Computed values

## Ti4Mo2CoNi (I4/mmm)
EAM (force field) results
bulk modulus B: 141 GPa

## SrNiSi2 (#160), neutral hydrogen interstitial defect (H(i)), relative to the pure elements, supercell of 32 atoms
r2SCAN+SOC results
energy of formation: -0.30 eV

## VNi6Ge6(10-11) slab (#191), 7.5 Å thick layer
PET-OMat-S (machine-learned potential) results
surface energy: 1.15 J/m²

## RbTlS5 (#8)
HISS results
computed width of the largest electronic gap close to EF: 2.904 eV
computed gap between the highest occupied and lowest unoccupied levels: 2.904 eV

## IrCuZnGa(100) slab (#119), 3.8 Å thick layer
TM results
electronic density of states near the Fermi level (within about 0.2 eV): 0.380 states/eV per atom

## NbPd14Ag (#123)
BEEF-vdW results
electronic density of states near the Fermi level (within about 0.4 eV): 1.088 states/eV per atom

## Fe5Al4Si(110) slab (#123), 4.0 Å thick layer
HSE06 results
remark: doubtful
workfunction: 4.40 eV

## GaSnTe (R-3m), sheet, 2 layers
r2SCAN+D3(BJ) results
cleavage energy Ecl: 0.25 J/m²

## imiterite (Ag2HgS2) (#14), (010) surface plane, 3.9 Å thick layer
HSE12s results
E_vac − E_CBM: 3.65 eV

## Bi2OS2 (#12)
HISS+SOC results
CBM effective mass: 0.41 mₑ

## TiRuPtAl (#99)
rev-vdW-DF2 results
electronic density of states near the Fermi level (within about 0.4 eV): 0.620 states/eV per atom

## ordered In0.25Ga0.75As (#25), neutral copper interstitial defect (Cu(i)), 32 atoms per supercell
r²SCAN results
largest displacement of a host atom: 0.057 Å

## Na2CdSiSe4 (#121), neutral copper interstitial defect (Cu(i)), relative to the pure elements, supercell of 32 atoms
GGA-PBEsol results
energy of formation: 1.94 eV

## Sc5Ga2Te (#69), neutral missing gallium atom (V(Ga)), relative to the pure elements, supercell of 32 atoms
HSE06 results
remark: doubtful: it includes the strain energy of another functional's geometry
energy of formation: 2.42 eV

## ZnVO3(001) slab (#2), 15.0 Å thick layer
r2SCAN+rVV10 results
remark: doubtful: it includes the strain energy of another functional's geometry
surface energy: 0.66 J/m²

## Sn2Se3 (#167)
HSE06 results
electronic density of states near the Fermi level (within about 0.2 eV): 0.407 states/eV per atom

## Co7Ni2(10-11) slab (#162), 9.4 Å thick layer
r²SCAN results
workfunction: 4.49 eV

## Ge2Sb4S3Te5 (#8)
rev-vdW-DF2 results
computed gap between the highest occupied and lowest unoccupied levels: 0.000 eV

## LaRuIn(10-10) slab (#189), 6.4 Å thick layer
HISS results
computed E_gap: 0.00 eV

## Na2Pb2S3 (#12)
r²SCAN results
CBM effective mass: 0.48 mₑ

## Cs3RbBr4F4 (#38)
HSE06 results
mean nearest-neighbour (NN) distance of cesium for a coordination number of 5: 3.031 Å

## Zn2InSb2 (P-3m1), (10-11) surface, 13.4 Å film
r2SCAN+SOC results
workfunction: 4.36 eV

## Li2BeSiTe4 (#82)
r²SCAN results
computed width of the largest electronic gap close to EF: 1.789 eV
computed gap between the highest occupied and lowest unoccupied levels: 1.789 eV

## Zr4RhGa(100) slab (#97), 13.3 Å thick layer
LDA results
electronic density of states near the Fermi level (within about 0.2 eV): 1.080 states/eV per atom